DFT results

- CdFeNa₂As₂ in P4̄m2, no. 115: SevenNet-0 (machine-learned potential) VRH shear modulus G 10.29 GPa, Hill-averaged Young's modulus 26.96 GPa, second-order elastic constant C11 41.38 GPa, second-order elastic constant C12 12.76 GPa, second-order elastic constant C13 14.78 GPa, second-order elastic constant C33 46.55 GPa
- ordered In₀.₅Ga₀.₅As₀.₇₅Sb₀.₂₅ in Pm, no. 6: DFT-PBEsol (remark: doubtful) VRH shear modulus G 28.26 GPa, Hill-averaged Young's modulus 72.52 GPa, Hill-averaged Poisson ratio 0.283, empirical Vickers hardness estimate 4.268 GPa, isotropic aggregate VP 4.101 km/s, transverse wave speed cT in a polycrystalline solid 2.256 km/s